compound  symmetry  functional  result
In3SnN4  P-43m  r2SCAN  signed spin polarisation of the current (majority +, minority −) 0.00 %; minimum plasma energy ħω_p over all directions 3.43 eV; free-carrier plasma frequency along the direction where it is highest 3.43 eV; resistivity–MFP product 27.0 10⁻¹⁶ Ω m²; (ρλ)_min (best transport axis) 27.0 10⁻¹⁶ Ω m²; ρ_0λ along the worst transport axis 27.0 10⁻¹⁶ Ω m²
HfBeGa2  P4/mmm  r2SCAN  signed spin polarisation of the current (majority +, minority −) 0.00 %; minimum plasma energy ħω_p over all directions 6.36 eV; free-carrier plasma frequency along the direction where it is highest 6.39 eV; resistivity–MFP product 13.7 10⁻¹⁶ Ω m²; (ρλ)_min (best transport axis) 13.6 10⁻¹⁶ Ω m²; ρ_0λ along the worst transport axis 14.0 10⁻¹⁶ Ω m²
In2MoS2  P63/mmc  r2SCAN  signed spin polarisation of the current (majority +, minority −) 0.00 %; minimum plasma energy ħω_p over all directions 2.35 eV; free-carrier plasma frequency along the direction where it is highest 7.83 eV; resistivity–MFP product 14.9 10⁻¹⁶ Ω m²; (ρλ)_min (best transport axis) 10.8 10⁻¹⁶ Ω m²; ρ_0λ along the worst transport axis 63.9 10⁻¹⁶ Ω m²
HfTa4Ru  P4mm  r2SCAN  signed spin polarisation of the current (majority +, minority −) 0.00 %; minimum plasma energy ħω_p over all directions 3.38 eV; free-carrier plasma frequency along the direction where it is highest 6.64 eV; resistivity–MFP product 8.0 10⁻¹⁶ Ω m²; (ρλ)_min (best transport axis) 6.0 10⁻¹⁶ Ω m²; ρ_0λ along the worst transport axis 23.4 10⁻¹⁶ Ω m²
IrTe2  P-3m1  r2SCAN  signed spin polarisation of the current (majority +, minority −) 0.00 %; minimum plasma energy ħω_p over all directions 4.00 eV; free-carrier plasma frequency along the direction where it is highest 5.46 eV; resistivity–MFP product 13.3 10⁻¹⁶ Ω m²; (ρλ)_min (best transport axis) 11.3 10⁻¹⁶ Ω m²; ρ_0λ along the worst transport axis 20.4 10⁻¹⁶ Ω m²
Cu2Si  P63/mmc  r2SCAN  signed spin polarisation of the current (majority +, minority −) 0.00 %; minimum plasma energy ħω_p over all directions 6.08 eV; free-carrier plasma frequency along the direction where it is highest 7.06 eV; resistivity–MFP product 10.5 10⁻¹⁶ Ω m²; (ρλ)_min (best transport axis) 8.6 10⁻¹⁶ Ω m²; ρ_0λ along the worst transport axis 11.8 10⁻¹⁶ Ω m²
Ag3Sn  Fm-3m  r2SCAN  signed spin polarisation of the current (majority +, minority −) 0.00 %; minimum plasma energy ħω_p over all directions 6.71 eV; free-carrier plasma frequency along the direction where it is highest 6.71 eV; resistivity–MFP product 13.5 10⁻¹⁶ Ω m²; (ρλ)_min (best transport axis) 13.5 10⁻¹⁶ Ω m²; ρ_0λ along the worst transport axis 13.5 10⁻¹⁶ Ω m²
Zr2Se3  C2/m  r²SCAN+rVV10  signed spin polarisation of the current (majority +, minority −) 0.00 %; rms Fermi velocity 5.05 10⁵ m/s; minimum plasma energy ħω_p over all directions 2.92 eV; resistivity–MFP product 19.0 10⁻¹⁶ Ω m²; (ρλ)_min (best transport axis) 16.6 10⁻¹⁶ Ω m²; ρ_0λ along the worst transport axis 26.3 10⁻¹⁶ Ω m²